Calculated properties

HSE06 hybrid DFT gives triclinic HfS2Br2 (#2) a computed energy gap of 2.53 eV.
r2SCAN meta-GGA gives tetragonal LaRuGe3 (#107) a number of electrons in occupied 4s states per Ge atom of 1.4, a barycentre of the filled part of the Ge 4s band referenced to the Fermi energy of -8.49 eV, a number of electrons in occupied 4p states per Ge atom of 2.5 and a barycentre of the filled part of the Ge 4p band referenced to the Fermi energy of -3.13 eV.